Simulation summary

Formula & Space group & Functional & Result \\
\hline
silver(I) metaphosphate & P2$_{1}$/c, No. 14 & r²SCAN & electron DOS effective mass 0.51 m₀; effective DOS N$_{c}$ (T = 300 K) 9.2e+18 per cm³; energy separation to the next conduction band 0.92 eV; m$_{h}$ 9.6 m₀; m*$_{DOS}$,h 9.4 m₀; effective density of states in the valence band at 300 K 7.3e+20 per cm³ \\
Tl3LaPu2Te6 & C2/m & r2SCAN+rVV10 & electron DOS effective mass 6.8 m₀; effective DOS N$_{c}$ (T = 300 K) 4.4e+20 per cm³; gap to the next-higher conduction band in the same spin channel 0.00 eV; m$_{h}$ 0.70 m₀; m*$_{DOS}$,h 0.70 m₀; effective density of states in the valence band at 300 K 1.5e+19 per cm³ \\
Yb$_{6}$NpO$_{12}$ & R-3, No. 148 & r²SCAN & electron DOS effective mass 8.0 m₀; effective DOS N$_{c}$ (T = 300 K) 5.7e+20 per cm³; gap to the next-higher conduction band in the same spin channel 0.03 eV; energy distance to the bottom of the conduction band of opposite spin 1.25 eV; m$_{h}$ 9.9 m₀; m*$_{DOS}$,h 12 m₀ \\
Ni$_{2}$Fe$_{3}$W(PO$_{4}$)$_{6}$ & R3, No. 146 & r2SCAN+U & electron DOS effective mass 13 m₀; effective DOS N$_{c}$ (T = 300 K) 1.2e+21 per cm³; gap to the next-higher conduction band in the same spin channel 0.00 eV; energy distance to the bottom of the conduction band of opposite spin 0.21 eV; m*$_{DOS}$,h 17 m₀; effective density of states in the valence band at 300 K 1.8e+21 per cm³ \\
C$_{6}$H$_{14}$Cl$_{3}$N$_{2}$NaO$_{8}$ & P-1, No. 2 & r2SCAN+rVV10 & electron DOS effective mass 7.1 m₀; effective DOS N$_{c}$ (T = 300 K) 4.8e+20 per cm³; energy separation to the next conduction band 0.05 eV; m$_{h}$ 5.0 m₀; m*$_{DOS}$,h 6.0 m₀; effective density of states in the valence band at 300 K 3.7e+20 per cm³ \\
Cs$_{3}$PbCo$_{2}$F$_{9}$ & P-3m1, No. 164 & r2SCAN+U & electron DOS effective mass 26 m₀; effective DOS N$_{c}$ (T = 300 K) 3.3e+21 per cm³; gap to the next-higher conduction band in the same spin channel 0.65 eV; m$_{h}$ 30 m₀; m*$_{DOS}$,h 17 m₀; effective density of states in the valence band at 300 K 1.7e+21 per cm³ \\
Li$_{2}$YBiTe$_{4}$ & P2/m, No. 10 & r2SCAN+rVV10 & electron DOS effective mass 0.83 m₀; effective DOS N$_{c}$ (T = 300 K) 1.9e+19 per cm³; energy separation to the next conduction band 0.38 eV; m$_{h}$ 0.32 m₀; m*$_{DOS}$,h 0.40 m₀; effective density of states in the valence band at 300 K 6.4e+18 per cm³ \\
Rb$_{3}$AcNp$_{2}$Te$_{6}$ & C2/m, No. 12 & r2SCAN+rVV10 & electron DOS effective mass 0.84 m₀; effective DOS N$_{c}$ (T = 300 K) 1.9e+19 per cm³; gap to the next-higher conduction band in the same spin channel 0.08 eV; energy distance to the bottom of the conduction band of opposite spin 0.30 eV; m$_{h}$ 0.92 m₀; m*$_{DOS}$,h 0.68 m₀ \\
Zr$_{6}$O$_{11}$ & Pmm2, No. 25 & r²SCAN & electron DOS effective mass 3.4 m₀; effective DOS N$_{c}$ (T = 300 K) 1.6e+20 per cm³; energy separation to the next conduction band 1.08 eV; m$_{h}$ 1.7 m₀; m*$_{DOS}$,h 2.4 m₀; effective density of states in the valence band at 300 K 9.3e+19 per cm³ \\
K$_{2}$FeS$_{2}$F & P-3m1, No. 164 & r²SCAN & electron DOS effective mass 9.3 m₀; effective DOS N$_{c}$ (T = 300 K) 7.1e+20 per cm³; gap to the next-higher conduction band in the same spin channel 0.00 eV; m$_{h}$ 2.8 m₀; m*$_{DOS}$,h 6.5 m₀; effective density of states in the valence band at 300 K 4.1e+20 per cm³ \\
BaLaAuTe2S & Cmcm & r2SCAN+rVV10 & electron DOS effective mass 0.66 m₀; effective DOS N$_{c}$ (T = 300 K) 1.3e+19 per cm³; energy separation to the next conduction band 0.00 eV; m$_{h}$ 0.53 m₀; m*$_{DOS}$,h 0.65 m₀; effective density of states in the valence band at 300 K 1.3e+19 per cm³ \\
C$_{5}$H$_{5}$CuIN$_{3}$O & C2/c, No. 15 & r2SCAN+rVV10 & electron DOS effective mass 10 m₀; effective DOS N$_{c}$ (T = 300 K) 8.2e+20 per cm³; energy separation to the next conduction band 0.00 eV; m$_{h}$ 1.3 m₀; m*$_{DOS}$,h 3.8 m₀; effective density of states in the valence band at 300 K 1.9e+20 per cm³ \\